VTiZr2S8 (P-3m1) / rev-vdW-DF2 / C44: 14.55 GPa / largest on-site spin moment: 1.099 μB / Poisson's ratio from the Hill-averaged bulk and shear moduli: 0.210
ZnMn2TiO6 (R3) / r2SCAN / C44: 46.89 GPa / largest on-site spin moment: 4.146 μB / Poisson's ratio from the Hill-averaged bulk and shear moduli: 0.333 / longitudinal wave velocity of the polycrystalline aggregate: 7.207 km/s / transverse elastic wave velocity in the polycrystal: 3.604 km/s / ΘD (elastic): 555.7 K
CdSr2H6 (I4/mmm) / SevenNet-l3i5 (machine-learned potential) (remark: doubtful: it relaxed to a cell whose proportions differ from the given one's by over 8%) / C44: 25.97 GPa / Poisson's ratio from the Hill-averaged bulk and shear moduli: 0.258 / longitudinal wave velocity of the polycrystalline aggregate: 3.989 km/s / transverse elastic wave velocity in the polycrystal: 2.279 km/s / ΘD (elastic): 319.0 K
MgZn3Se4 (P-4m2), on the lattice of CdZn3Se4 / PET-OMat-S (machine-learned potential) / C44: 31.22 GPa / Poisson's ratio from the Hill-averaged bulk and shear moduli: 0.281 / longitudinal wave velocity of the polycrystalline aggregate: 4.210 km/s / transverse elastic wave velocity in the polycrystal: 2.324 km/s / ΘD (elastic): 263.4 K
Cd4SnSe2Te3 (R3m) / PET-MAD-S 1.6 (machine-learned potential) / C44: 26.14 GPa / Poisson's ratio from the Hill-averaged bulk and shear moduli: 0.300 / longitudinal wave velocity of the polycrystalline aggregate: 3.498 km/s / transverse elastic wave velocity in the polycrystal: 1.870 km/s / ΘD (elastic): 208.0 K
AgCsGeF6 (P312) / PET-MAD-S 1.6 (machine-learned potential) / C44: 11.35 GPa / Poisson's ratio from the Hill-averaged bulk and shear moduli: 0.406 / longitudinal wave velocity of the polycrystalline aggregate: 2.918 km/s / transverse elastic wave velocity in the polycrystal: 1.160 km/s / ΘD (elastic): 144.2 K
K2CsAsO4 (I-42m) / MACE-MPA-0 (machine-learned potential) / C44: 11.79 GPa / Poisson's ratio from the Hill-averaged bulk and shear moduli: 0.358 / longitudinal wave velocity of the polycrystalline aggregate: 3.604 km/s / transverse elastic wave velocity in the polycrystal: 1.695 km/s / ΘD (elastic): 204.8 K
Lu2C (P-3m1) / PBEsol / C44: -0.13 GPa
La5BaTe8 (I-4) / SevenNet-0 (machine-learned potential) / C44: 13.48 GPa / Poisson's ratio from the Hill-averaged bulk and shear moduli: 0.328 / longitudinal wave velocity of the polycrystalline aggregate: 3.168 km/s / transverse elastic wave velocity in the polycrystal: 1.602 km/s / ΘD (elastic): 165.5 K
USi3 (Pm-3m) / r2SCAN / C44: 114.6 GPa / Poisson's ratio from the Hill-averaged bulk and shear moduli: 0.202 / longitudinal wave velocity of the polycrystalline aggregate: 5.694 km/s / transverse elastic wave velocity in the polycrystal: 3.479 km/s / ΘD (elastic): 453.1 K
BaLi2GeO4 (I-42m) / MACE-MPA-0 (machine-learned potential) / C44: 31.33 GPa / Poisson's ratio from the Hill-averaged bulk and shear moduli: 0.299 / longitudinal wave velocity of the polycrystalline aggregate: 5.327 km/s / transverse elastic wave velocity in the polycrystal: 2.850 km/s / ΘD (elastic): 398.1 K
Cu5MgS5Se (P3m1) / SevenNet-l3i5 (machine-learned potential) / C44: 13.96 GPa / Poisson's ratio from the Hill-averaged bulk and shear moduli: 0.404 / longitudinal wave velocity of the polycrystalline aggregate: 4.947 km/s / transverse elastic wave velocity in the polycrystal: 1.984 km/s / ΘD (elastic): 251.6 K
CuNi2VS4 (P-42m) / PET-OMat-S (machine-learned potential) / C44: 14.42 GPa / Poisson's ratio from the Hill-averaged bulk and shear moduli: 0.278 / longitudinal wave velocity of the polycrystalline aggregate: 4.178 km/s / transverse elastic wave velocity in the polycrystal: 2.316 km/s / ΘD (elastic): 289.8 K
AgTiGe2 (P4/nmm) / PET-MAD-S 1.6 (machine-learned potential) / C44: 45.72 GPa / Poisson's ratio from the Hill-averaged bulk and shear moduli: 0.351 / longitudinal wave velocity of the polycrystalline aggregate: 4.492 km/s / transverse elastic wave velocity in the polycrystal: 2.152 km/s / ΘD (elastic): 282.5 K
YLa2O2 (I4/mmm) / MACE-MPA-0 (machine-learned potential) / C44: 8.82 GPa / Poisson's ratio from the Hill-averaged bulk and shear moduli: 0.261 / longitudinal wave velocity of the polycrystalline aggregate: 3.535 km/s / transverse elastic wave velocity in the polycrystal: 2.011 km/s / ΘD (elastic): 217.9 K
FeBe4Si (F-43m) / AM05 / C44: 157.3 GPa / Poisson's ratio from the Hill-averaged bulk and shear moduli: 0.145 / longitudinal wave velocity of the polycrystalline aggregate: 10.05 km/s / transverse elastic wave velocity in the polycrystal: 6.477 km/s / ΘD (elastic): 1051 K
Y3O2 (R-3m), on the lattice of Y3N2 / MACE-MPA-0 (machine-learned potential) / C44: 43.23 GPa / Poisson's ratio from the Hill-averaged bulk and shear moduli: 0.212 / longitudinal wave velocity of the polycrystalline aggregate: 4.751 km/s / transverse elastic wave velocity in the polycrystal: 2.872 km/s / ΘD (elastic): 356.1 K
ZnHgSe2 (P-4m2) / Stillinger-Weber (force field) / C44: 24.33 GPa / Poisson's ratio from the Hill-averaged bulk and shear moduli: 0.329 / longitudinal wave velocity of the polycrystalline aggregate: 3.568 km/s / transverse elastic wave velocity in the polycrystal: 1.802 km/s / ΘD (elastic): 204.8 K
Pd3MnFe4 (P4/mmm) / PET-OMat-S (machine-learned potential) / C44: 135.5 GPa / Poisson's ratio from the Hill-averaged bulk and shear moduli: 0.244 / longitudinal wave velocity of the polycrystalline aggregate: 5.693 km/s / transverse elastic wave velocity in the polycrystal: 3.314 km/s / ΘD (elastic): 468.6 K
Cu5Pt3 (P4/mmm) / SevenNet-l3i5 (machine-learned potential) / C44: 86.42 GPa / Poisson's ratio from the Hill-averaged bulk and shear moduli: 0.350 / longitudinal wave velocity of the polycrystalline aggregate: 4.217 km/s / transverse elastic wave velocity in the polycrystal: 2.023 km/s / ΘD (elastic): 284.9 K
VPdS2 (P-6m2) / MACE-MPA-0 (machine-learned potential) / C44: 10.12 GPa / Poisson's ratio from the Hill-averaged bulk and shear moduli: 0.365 / longitudinal wave velocity of the polycrystalline aggregate: 4.769 km/s / transverse elastic wave velocity in the polycrystal: 2.199 km/s / ΘD (elastic): 290.9 K
CaZrO3 (P4/mbm) / MACE-MPA-0 (machine-learned potential) / C44: 80.90 GPa / Poisson's ratio from the Hill-averaged bulk and shear moduli: 0.269 / longitudinal wave velocity of the polycrystalline aggregate: 7.785 km/s / transverse elastic wave velocity in the polycrystal: 4.376 km/s / ΘD (elastic): 606.1 K
Al3RuCo4 (P4mm) / PET-OMat-S (machine-learned potential) / C44: 117.0 GPa / Poisson's ratio from the Hill-averaged bulk and shear moduli: 0.317
Sn2Pb7 (P-31m) / MACE-MPA-0 (machine-learned potential) / C44: 8.49 GPa / Poisson's ratio from the Hill-averaged bulk and shear moduli: 0.395 / longitudinal wave velocity of the polycrystalline aggregate: 2.328 km/s / transverse elastic wave velocity in the polycrystal: 0.971 km/s / ΘD (elastic): 104.5 K
ZnSb2Te (R3m) / PET-OMAD-S+D3(BJ) (machine-learned potential) / C44: 25.01 GPa / Poisson's ratio from the Hill-averaged bulk and shear moduli: 0.278
Ru3TaO8 (R-3) / SevenNet-0 (machine-learned potential) / C44: 89.88 GPa / Poisson's ratio from the Hill-averaged bulk and shear moduli: 0.351 / longitudinal wave velocity of the polycrystalline aggregate: 6.578 km/s / transverse elastic wave velocity in the polycrystal: 3.149 km/s / ΘD (elastic): 486.1 K
Ag3Pt4W (I4/mmm) / PET-OMat-S (machine-learned potential) / C44: 68.34 GPa / Poisson's ratio from the Hill-averaged bulk and shear moduli: 0.344 / longitudinal wave velocity of the polycrystalline aggregate: 3.900 km/s / transverse elastic wave velocity in the polycrystal: 1.900 km/s / ΘD (elastic): 250.5 K
Cu2ScCaGe2 (P-3m1) / MACE-MPA-0 (machine-learned potential) / C44: 35.53 GPa / Poisson's ratio from the Hill-averaged bulk and shear moduli: 0.228 / longitudinal wave velocity of the polycrystalline aggregate: 4.893 km/s / transverse elastic wave velocity in the polycrystal: 2.905 km/s / ΘD (elastic): 361.4 K
Ga3Co2Hf3 (P-62m) / PET-OMat-S (machine-learned potential) / C44: 93.99 GPa / Poisson's ratio from the Hill-averaged bulk and shear moduli: 0.277 / longitudinal wave velocity of the polycrystalline aggregate: 4.512 km/s / transverse elastic wave velocity in the polycrystal: 2.505 km/s / ΘD (elastic): 326.3 K
CoIrSc6 (I4/mmm) / PET-OMat-S (machine-learned potential) / C44: 43.61 GPa / Poisson's ratio from the Hill-averaged bulk and shear moduli: 0.288 / longitudinal wave velocity of the polycrystalline aggregate: 4.702 km/s / transverse elastic wave velocity in the polycrystal: 2.566 km/s / ΘD (elastic): 310.0 K
Al3CrTi2Sc2 (I-4m2) / PET-OMat-S (machine-learned potential) / C44: 54.95 GPa / Poisson's ratio from the Hill-averaged bulk and shear moduli: 0.316 / longitudinal wave velocity of the polycrystalline aggregate: 6.278 km/s / transverse elastic wave velocity in the polycrystal: 3.258 km/s / ΘD (elastic): 422.3 K
NaFe2Sb2 (I4/mmm) / PET-OMat-S (machine-learned potential) / C44: 7.86 GPa / Poisson's ratio from the Hill-averaged bulk and shear moduli: 0.350